{"formula": "ZnIn₂Te₂S₂", "sg": "P1", "xc": "r2SCAN with spin–orbit coupling", "magnitude of the valence-band spin splitting [meV]": 24, "valence-band spin-splitting coefficient α [eV Å]": 0.53, "energy separation of the spin-split conduction bands [meV]": 12, "conduction band spin splitting parameter αc [eV Å]": 0.60}
{"formula": "CsBe2(BO3)F2", "sg": "R32", "xc": "r2SCAN with spin–orbit coupling", "magnitude of the valence-band spin splitting [meV]": 9, "valence-band spin-splitting coefficient α [eV Å]": 0.06, "energy separation of the spin-split conduction bands [meV]": 0.00}
{"formula": "K₂Th(BO₃)₂", "sg": "R3̄m", "xc": "r2SCAN with spin–orbit coupling", "magnitude of the valence-band spin splitting [meV]": 0.00, "valence-band spin-splitting coefficient α [eV Å]": 0.00, "energy separation of the spin-split conduction bands [meV]": 0.00, "conduction band spin splitting parameter αc [eV Å]": 0.00}
{"formula": "K₃Rh₂IrSe₆", "sg": "C2/m", "xc": "r2SCAN with spin–orbit coupling", "magnitude of the valence-band spin splitting [meV]": 0.00, "valence-band spin-splitting coefficient α [eV Å]": 0.00, "energy separation of the spin-split conduction bands [meV]": 0.00, "conduction band spin splitting parameter αc [eV Å]": 0.00}
{"formula": "Sr₆Sc₂Al₄O₁₅", "sg": "C2", "xc": "r2SCAN with spin–orbit coupling", "magnitude of the valence-band spin splitting [meV]": 0.00, "energy separation of the spin-split conduction bands [meV]": 0.00}
{"formula": "BaSrAs2", "sg": "P-62m", "xc": "r2SCAN with spin–orbit coupling", "magnitude of the valence-band spin splitting [meV]": 0.00, "energy separation of the spin-split conduction bands [meV]": 0.00}
{"formula": "Rb₃Ac₂InO₆", "sg": "C2/m", "xc": "r2SCAN with spin–orbit coupling", "magnitude of the valence-band spin splitting [meV]": 0.00, "valence-band spin-splitting coefficient α [eV Å]": 0.00, "energy separation of the spin-split conduction bands [meV]": 0.00, "conduction band spin splitting parameter αc [eV Å]": 0.00}
{"formula": "Ba₃(BO₃)Br₃", "sg": "P1̄", "xc": "r2SCAN with spin–orbit coupling", "magnitude of the valence-band spin splitting [meV]": 0.00, "valence-band spin-splitting coefficient α [eV Å]": 0.00, "energy separation of the spin-split conduction bands [meV]": 0.00, "conduction band spin splitting parameter αc [eV Å]": 0.00}
{"formula": "K₂NaTcO₄", "sg": "I4̄", "xc": "r2SCAN with spin–orbit coupling", "magnitude of the valence-band spin splitting [meV]": 15, "valence-band spin-splitting coefficient α [eV Å]": 0.06, "energy separation of the spin-split conduction bands [meV]": 0.00}
{"formula": "C₁₇H₁₀BrNO₃", "sg": "P1̄", "xc": "r2SCAN with spin–orbit coupling", "magnitude of the valence-band spin splitting [meV]": 0.00, "valence-band spin-splitting coefficient α [eV Å]": 0.00, "energy separation of the spin-split conduction bands [meV]": 0.00, "conduction band spin splitting parameter αc [eV Å]": 0.00}
{"formula": "BaYCuTe₂S", "sg": "Cmcm", "xc": "r2SCAN with spin–orbit coupling", "magnitude of the valence-band spin splitting [meV]": 0.00, "valence-band spin-splitting coefficient α [eV Å]": 0.00, "energy separation of the spin-split conduction bands [meV]": 0.00, "conduction band spin splitting parameter αc [eV Å]": 0.00}
{"formula": "CaGeO2(OH)2", "sg": "Cc", "xc": "r2SCAN with spin–orbit coupling", "magnitude of the valence-band spin splitting [meV]": 3, "energy separation of the spin-split conduction bands [meV]": 0.00}